Crystal, System, Theory, Remark, Result
Ar at the Σ3 (111)[1-10] symmetric tilt grain boundary in fcc Cu, one solute atom per 0.66 nm², r²SCAN, not checked against measurements, free-surface segregation energy from a substitutional site in bulk Cu (negative if bound) (solute at its most stable site on either fracture surface) -6.03 eV
As at the coincidence interface of Cu(111) with β-Si3N4(0001), "one solute atom per 0.50 nm², matched at 9:1 surface cells, rotated by 0°, Si3N4 strained by -0.3% and -0.3%", r²SCAN, "not checked against measurements; an idealized interface, with no sites tried inside the Si3N4; the conductor would break within itself first; the fracture surfaces are metastable", free-surface segregation energy from a substitutional site in bulk Cu (negative if bound) (solute on the Cu fracture surface) -1.67 eV